Calculated properties

TbNbO4 [P2/c, monoclinic] / r²SCAN, quasi-harmonic to first order / mean linear thermal expansion coefficient at 300 K from r2SCAN: 7.2 ×10⁻⁶ K⁻¹ / linear thermal expansivity α averaged from 300 K to 1000 K using the r2SCAN meta-GGA: 8.3 ×10⁻⁶ K⁻¹ / r2SCAN-calculated mean Grüneisen constant at 300 K: 1.35 / αV BT (300 K, r²SCAN): 3.44 MPa/K / axial thermal expansivity along a at T = 300 K from r²SCAN: 7.2 ×10⁻⁶ K⁻¹ / r2SCAN lattice thermal expansion coefficient (1/b)(db/dT) at 300 K: 9.1 ×10⁻⁶ K⁻¹
Lu3BiMo2O12 [P2/c, monoclinic] / r²SCAN+U / formation energy from the elements: -2.75 eV per atom
KBa3Hf2Nb2O12 [P-4m2, tetragonal] / r²SCAN+rVV10 / volumetric mass density: 7.12 g/cm^3 / energy relative to the most stable decomposition products: 19 meV/atom / E_coh: 6.80 eV per atom / D(EF): 0.20 per eV per atom
Zr3WS8 [P312, trigonal], carriers: holes / hybrid DFT (HSE06) (remark: or more) / mh* in the heaviest direction (HSE06): 50 m₀
Ca3Zr2Ta2O12 [P-1, triclinic] / DFT (r2SCAN) / total (electronic + ionic) dielectric constant: 58.1
AlVO4 [C2/m, monoclinic] / r²SCANh / volume per atom: 10.5 Å^3/atom
Ta7Sb [F4132, cubic] / DFT (r2SCAN) / volume per atom: 18.4 Å^3/atom
Cs8Sb [I4/m, tetragonal] / DFT (r2SCAN) / theoretical energy gap: 0.00 eV
Ag3Ge [Pmma], no spin / DFT (r2SCAN) / volumetric mass density: 8.67 g/cm^3 / E_coh: 3.02 eV per atom / D(EF): 0.282 per eV per atom
Y2Pt2O7 [Pnma, orthorhombic] / hybrid DFT (HSE06) / theoretical minimum direct band gap: 3.12 eV / volumetric mass density: 8.65 g/cm^3 / energy relative to the most stable decomposition products: 68 meV/atom
AgCuGa2Se4 [I-4, tetragonal] / DFT (r2SCAN) / volumetric mass density: 5.58 g/cm^3 / energy relative to the most stable decomposition products: 11 meV/atom / E_coh: 3.36 eV per atom
BaThP2 [R-3m, rhombohedral] / hybrid DFT (HSE06) / theoretical minimum direct band gap: 1.03 eV
TlAgAlOF5 [Imma, orthorhombic] / r²SCAN+rVV10 / vertical energy gap from the conduction band edge to the next band up: 3.02 eV / minimum energy spacing between the highest and second-highest valence bands near the band edge: 0.25 eV / hole effective mass in the lightest direction: 2.01 m₀ / mh* along the heaviest direction: 9.21 m₀ / magnitude of the exchange splitting of the valence band edge: 0.00 eV / splitting between the top two valence bands at the VBM: 0.44 eV
(0001)-oriented In2TeO6 surface [P312, trigonal] / DFT (r2SCAN) / ionisation energy: 8.12 eV
Ta5S8 [P63/mmc, hexagonal] / DFT (r2SCAN) / majority-minus-minority spin polarisation of the current: 11 % / lowest intraband plasma frequency over all polarization directions: 1.19 eV / plasma frequency maximized over polarization directions: 1.37 eV / resistivity–MFP product: 66.1 10⁻¹⁶ Ω m² / ρλ along the best axis: 60.1 10⁻¹⁶ Ω m² / worst-axis ρλ product: 82.6 10⁻¹⁶ Ω m²
Tl3PbZrTe4I [P41, tetragonal] / hybrid DFT (HSE06) / theoretical minimum direct band gap: 1.29 eV / theoretical fundamental gap including spin–orbit effects: 0.87 eV
Mg3InGaTe4 [I-4m2, tetragonal] / r²SCAN+rVV10 / net magnetic moment μ: 0.00 μB per atom
MgHf2N3 [P-3m1] / DFT (r2SCAN) / G: 158 GPa / modulus of elasticity: 382 GPa
cubic NiO, start: HSE06 / G0W0@HSE06 / bandgap from single-shot GW on top of HSE06: 5.00 eV / minimum direct quasiparticle gap within a single spin channel (G_0W_0, HSE06 starting point): 5.37 eV / CBM exchange splitting (G0W0, HSE06 starting point): 0.00 eV / VBM spin splitting (G0W0, HSE06 starting point): 0.00 eV; vs measured: band gap 4.2 eV (probably from optical gap)
CaGeO3 perovskite [Pnma, orthorhombic] / DD-RSH-CAM with spin-orbit coupling / theoretical Eg^dir − Eg (DD-RSH-CAM): 0.07 eV
(0001)-oriented Ti5Ge2N8 surface [R-3m, rhombohedral] / DFT (r2SCAN) / E_surf: 0.06 J/m²
Mg9GaO8 [P-3m1, trigonal] / DFT (r2SCAN) / volumetric mass density: 3.75 g/cm^3 / energy relative to the most stable decomposition products: 41 meV/atom / E_coh: 4.90 eV per atom / D(EF): 0.03 per eV per atom
SrSnSb2 [I-42d, tetragonal], temperature: 300, bands: hse06, doping: 20 / Boltzmann transport in two models of scattering (r²SCAN's bands fitted to HSE06's, with spin-orbit coupling) / two-signed S(300 K): 0.0 uV/K
ZnGa2GeP4 [I-4, tetragonal], temperature: 300 / DFT (r2SCAN) / lattice thermal conductivity along the most conductive direction at 300 K (BTE, r2SCAN): 62.08 W/m-K / isotope-pure κph at T = 300 K, averaged over directions (BTE, r2SCAN): 66.03 W/m-K / four-phonon scattering fraction for heat-carrying modes at 300 K from the Boltzmann transport equation with r2SCAN: 10.9 % / phonon MFP at 50% of cumulative κL at 300 K from the Boltzmann transport equation with r2SCAN: 595.3 nm / r2SCAN phonon thermal conductivity in the a direction at 300 K from Boltzmann transport theory: 62.08 W/m-K / κL along b at 300 K (r2SCAN, phonon BTE): 62.08 W/m-K